Computed values

| Formula | Space group | Case | Theory | Remark | Total magnetization of the cell [μ_B] | Largest atomic spin magnetic moment [μ_B] |
|---|---|---|---|---|---|---|
| In6P3AsSb2 | Pm | neutral In vacancy (site 4 of 6), 24-atom cell | r2SCAN meta-GGA | doubtful | 0.045 | 0.013 |
| Na₃AlF₆ | P2₁/c | Ge_Al, 1-in-4 replacement | WC | - | 1 | 0.360 |